DFT-r2SCAN run on zinc-blende gallium arsenide [F-43m], silicon–vacancy complex (Si_Ga–V_Ga), charge -2, Cs symmetry, local vibrational mode: the highest of 3 finished: share of the mode's kinetic energy (on the defect's Si) = 0.82, share of the mode's kinetic energy (on an As 2.36 Å from the defect's Si) = 0.10, share of the mode's kinetic energy (on an As 2.40 Å from the defect's Si) = 0.05, angle of the motion from a ⟨110⟩ direction (for the defect's Si) = 8 degrees
DFT-r2SCAN run on hafnium oxide [Pca2_1], carbon–zirconium complex (C_O–Zr_Hf), charge +1, at a 4-fold site of O, C1 symmetry, local vibrational mode: the only one, mainly a stretch of O-C finished: share of the mode's kinetic energy (on the defect's C) = 0.63, share of the mode's kinetic energy (on an O 1.45 Å from the defect's C) = 0.35
DFT-r2SCAN run on cubic diamond (carbon), magnesium–carbon complex (Mg_C–C_i), charge -1, C1 but nearly Cs symmetry, local vibrational mode: the 2nd highest of 2 found about its light atoms, mostly of atoms other than the defect's C finished: share of the mode's kinetic energy (on a nearby C, the higher in share of 2 such) = 0.49, share of the mode's kinetic energy (on a nearby C, the lower in share of 2 such) = 0.18, share of the mode's kinetic energy (on a C 1.50 Å from the defect's C) = 0.17, share of the mode's kinetic energy (on a C 1.61 Å from the defect's C) = 0.13
DFT-r2SCAN run on magnesium oxide [Fm-3m], aluminum–boron complex (Al_Mg–B_Mg), charge +2, Cs symmetry, local vibrational mode: the 3rd highest of 4, mostly of atoms other than the defect's B and Al finished: share of the mode's kinetic energy (on an O 1.41 Å from the defect's B, the highest in share of 3 such) = 0.32, share of the mode's kinetic energy (on an O 1.41 Å from the defect's B, the 2nd highest in share of 3 such) = 0.31, share of the mode's kinetic energy (on an O 1.41 Å from the defect's B, the 3rd highest in share of 3 such) = 0.31, share of the mode's kinetic energy (on the defect's B) = 0.04
DFT-r2SCAN run on monoclinic gallium oxide, silicon–titanium complex (Si_Ga–Ti_Ga), charge +1, at a 4-fold site of Ga and a 6-fold site of Ga, Cs symmetry, local vibrational mode: the 4th highest of 4, mostly of atoms other than the defect's Si (remark: may lie within the host's longitudinal optical band) finished: share of the mode's kinetic energy (on an O 1.66 Å from the defect's Si) = 0.41, share of the mode's kinetic energy (on an O 1.65 Å from the defect's Si, the highest in share of 3 such) = 0.19, share of the mode's kinetic energy (on an O 1.65 Å from the defect's Si, the 2nd highest in share of 3 such) = 0.16, share of the mode's kinetic energy (on an O 1.65 Å from the defect's Si, the 3rd highest in share of 3 such) = 0.15, share of the mode's kinetic energy (on the defect's Si) = 0.03
DFT-r2SCAN run on B3 aluminum arsenide, oxygen–hydrogen complex (O_As–H_i), charge +2, Cs symmetry, local vibrational mode: the 7th highest of 7, in a phonon gap finished: share of the mode's kinetic energy (on a nearby As, the 4th highest in share of 4 such) = 0.04
DFT-r2SCAN run on α-quartz germanium dioxide, hafnium–hydrogen complex (Hf_Ge–H_i), charge +1, C1 symmetry, local vibrational mode: the 2nd highest of 3, a bend or wag of H across its bond to O finished: share of the mode's kinetic energy (on the defect's H) = 0.92, share of the mode's kinetic energy (on an O 1.01 Å from the defect's H) = 0.07, angle of the motion from the c axis (for the defect's H) = 62 degrees
DFT-r2SCAN run on wurtzite GaN [P63mc], Sn on Ga's site next to interstitial F, charge 0, Cs symmetry, local vibrational mode: the 3rd highest of 6, mostly of atoms other than the defect's F (remark: may lie within the host's longitudinal optical band) finished: share of the mode's kinetic energy (on an N 2.35 Å from the defect's F) = 0.76, share of the mode's kinetic energy (on the defect's F) = 0.09
DFT-r2SCAN run on 4H-silicon carbide, boron–boron complex (B_Si–B_Si), 4H polytype, charge -1, C1 symmetry, local vibrational mode: the 4th highest of 5, in a phonon gap finished: share of the mode's kinetic energy (on a C 1.77 Å from the defect's B) = 0.38, share of the mode's kinetic energy (on a C 1.75 Å from the defect's B) = 0.23, share of the mode's kinetic energy (on the defect's B with the longer distance to its nearest C) = 0.17
DFT-r2SCAN run on B4 zinc oxide, silver–aluminum complex (Ag_Zn–Al_Zn), charge 0, C1 symmetry, local vibrational mode: the 8th highest of 8, in a phonon gap finished: share of the mode's kinetic energy (on an O 1.75 Å from the defect's Al) = 0.31, share of the mode's kinetic energy (on the defect's Al) = 0.16, share of the mode's kinetic energy (on a nearby Zn) = 0.12, share of the mode's kinetic energy (on an O 1.79 Å from the defect's Al, the higher in share of 2 such) = 0.07, share of the mode's kinetic energy (on an O 1.79 Å from the defect's Al, the lower in share of 2 such) = 0.02, share of the mode's kinetic energy (on a nearby Ag) = 0.02
DFT-r2SCAN run on diamond-cubic Ge [Fd-3m], As on Ge's site next to S on Ge's site, at the measured lattice, charge +1, C3v symmetry, local vibrational mode: the only one, 2-fold degenerate finished: share of the mode's kinetic energy (on the defect's S) = 0.65, share of the mode's kinetic energy (on a Ge 2.38 Å from the defect's S, the highest in share of 3 such) = 0.07, share of the mode's kinetic energy (on a Ge 2.38 Å from the defect's S, the 2nd highest in share of 3 such) = 0.07, share of the mode's kinetic energy (on a Ge 2.38 Å from the defect's S, the 3rd highest in share of 3 such) = 0.07
DFT-r2SCAN run on bixbyite indium oxide, nitrogen–zinc complex (N_O–Zn_In), charge +4, C1 symmetry, local vibrational mode: the 3rd highest of 4 found about its light atoms (remark: the defect has a further local mode, which wasn't calculated) finished: share of the mode's kinetic energy (on an O 1.25 Å from the defect's N, the higher in share of 2 such) = 0.39, share of the mode's kinetic energy (on an O 1.25 Å from the defect's N, the lower in share of 2 such) = 0.38, share of the mode's kinetic energy (on the defect's N) = 0.22, angle of the motion from a ⟨100⟩ direction (for the defect's N) = 10 degrees